Calculated properties

defect chalcopyrite CdAl2S4 (I-4, no. 82); DFT (PBEsol); elastic constant C44 33.33 GPa; ν_VRH 0.270; polycrystalline longitudinal sound velocity 4.724 km/s; polycrystalline transverse sound velocity 2.654 km/s; Debye characteristic temperature from elastic data 313.3 K
Lu4CNO2 (I4/mmm); MACE-MPA-0 (machine-learned potential); elastic constant C44 101.7 GPa; ν_VRH 0.216; polycrystalline longitudinal sound velocity 5.051 km/s; polycrystalline transverse sound velocity 3.040 km/s; Debye characteristic temperature from elastic data 419.7 K